{"formula": "Mn5Co", "sg": "Cmmm", "case": "(110) surface, ending in Mn over Co and, on the other side, ending in Mn over Mn, Mn, Mn and Co", "xc": "r²SCAN", "avg. surface energy γs [J/m2]": 2.04, "average isotropic surface stress (positive = tensile) [N/m]": 1.0}
{"formula": "ordered In0.2Al0.8Sb", "sg": "Imm2", "case": "(010) slab, AlSb termination above AlSb, AlSb and AlSb and, on the other side, InSb termination above AlSb", "xc": "r²SCAN+rVV10", "avg. surface energy γs [J/m2]": 0.68, "onset of empty surface states below the bulk CB edge [eV]": 0.51, "average isotropic surface stress (positive = tensile) [N/m]": 0.5}